When a polar o-phase (Pca21) Hf0.5Zr0.5O2 (100) film with 6 layers of metal ions and vacuum on both sides (P ∥ c, alternating Hf/Zr planes, 1×2 supercell, unpassivated, 1 Ca_Hf + 1 V_O per 51 Å² cell, dopants in the subsurface cation layer of the face with the lower pre-doping vacuum level) is calculated with r2SCAN on r2SCAN+rVV10 geometries (remark: not checked against measurements; includes a move of the O vacancy to the surface), the E_sol(Ca) per Ca, rocksalt CaO absorbed, monoclinic HfO2 expelled is 0.668 eV per Ca and the doping-induced change in the vacuum-level step (face with the higher undoped vacuum level minus face with the lower) is 0.11 eV.